DFT results

Compound & Space group & Functional & Calculated E_gap [eV] & measured \\
\hline
Mg(HSO4)2·H2O & C2/c & DD-r²SCANH & 10.5 & - \\
tetragonal Li2TiSiO5 & P4/nmm & an optimally tuned hybrid & 6.4 & - \\
CaHfO3 & Pnma & HSE06 & 4.5 & - \\
SrI2-type CaCl2 & - & DD-RSH-CAM & 8.9 & CaCl2 (Pnnm): band gap 10.5 eV (single crystal, XPS and quantum yield) \\